Calculations on Nb3MoN5 [#8] with r²SCAN yield an area-averaged γ of the equilibrium crystal shape (ECS) of 1.32 J/m², a fractional area of the dominant set of symmetry-equivalent faces on the Wulff polyhedron of 35 %, a flatness of the Wulff polyhedron of 1.08, an elongation of the equilibrium crystal shape of 1.02, an equilibrium crystal shape (ECS) sphericity Ψ of 0.81 and an E_f of a 5 nm nanoparticle of -0.886 eV per atom.

With r²SCAN, we obtain for Y16HfN19 [#99] an area-averaged γ of the equilibrium crystal shape (ECS) of 0.52 J/m², a fractional area of the dominant set of symmetry-equivalent faces on the Wulff polyhedron of 66 %, a flatness of the Wulff polyhedron of 3.97, an elongation of the equilibrium crystal shape of 1, an equilibrium crystal shape (ECS) sphericity Ψ of 0.64 and an E_f of a 5 nm nanoparticle of -1.729 eV per atom.

With r²SCAN, we obtain for MnNi [#141] an area-averaged γ of the equilibrium crystal shape (ECS) of 2.12 J/m², a fractional area of the dominant set of symmetry-equivalent faces on the Wulff polyhedron of 38 %, a flatness of the Wulff polyhedron of 1.04, an elongation of the equilibrium crystal shape of 1, an equilibrium crystal shape (ECS) sphericity Ψ of 0.96 and an E_f of a 5 nm nanoparticle of -0.014 eV per atom.

With r²SCAN, we obtain for SiB6 [#166] an area-averaged γ of the equilibrium crystal shape (ECS) of 1.80 J/m², a fractional area of the dominant set of symmetry-equivalent faces on the Wulff polyhedron of 28 %, a flatness of the Wulff polyhedron of 1.11, an elongation of the equilibrium crystal shape of 1, an equilibrium crystal shape (ECS) sphericity Ψ of 0.92 and an E_f of a 5 nm nanoparticle of 0.228 eV per atom.

Calculations on Hf [#213] with r²SCAN yield an area-averaged γ of the equilibrium crystal shape (ECS) of 1.86 J/m², a flatness of the Wulff polyhedron of 1, an elongation of the equilibrium crystal shape of 1, an equilibrium crystal shape (ECS) sphericity Ψ of 0.99 and an E_f of a 5 nm nanoparticle of 0.464 eV per atom.

Calculations on HfMo6S14Br6Cl6 [R-3m] with r²SCAN+D4 yield an area-averaged γ of the equilibrium crystal shape (ECS) of 0.16 J/m², a fractional area of the dominant set of symmetry-equivalent faces on the Wulff polyhedron of 51 %, a flatness of the Wulff polyhedron of 1.9, an elongation of the equilibrium crystal shape of 1 and an E_f of a 5 nm nanoparticle of -0.896 eV per atom.

With r²SCAN, we obtain for TaNbC2 [#166] an area-averaged γ of the equilibrium crystal shape (ECS) of 1.62 J/m², a fractional area of the dominant set of symmetry-equivalent faces on the Wulff polyhedron of 100 %, a flatness of the Wulff polyhedron of 1, an elongation of the equilibrium crystal shape of 1, an equilibrium crystal shape (ECS) sphericity Ψ of 0.81 and an E_f of a 5 nm nanoparticle of -0.500 eV per atom.

With r²SCAN+rVV10, we obtain for KNbO2 [#194] (face: (0 0 1)) an area-averaged γ of the equilibrium crystal shape (ECS) of 1.06 J/m², a fractional area of the dominant set of symmetry-equivalent faces on the Wulff polyhedron of 50 %, a flatness of the Wulff polyhedron of 1.72, an elongation of the equilibrium crystal shape of 1, an equilibrium crystal shape (ECS) sphericity Ψ of 0.85 and an E_f of a 5 nm nanoparticle of -2.277 eV per atom.